With DD-PBE0 on HSE06 geometries, we obtain for a vacancy on the Al sublattice in wurtzite aluminium nitride (charge -1, spin 1, about Cs symmetry, nucleus: Al with 4 N at 1.87 to 1.89 Å, 1.87 Å from the atom with the most spin, mean of 2 alike) a ²⁷Al C$_{Q}$ of -3.73 MHz and a ∫(ρ↑ − ρ↓) dV over the atom's Voronoi cell of 0.000 electrons.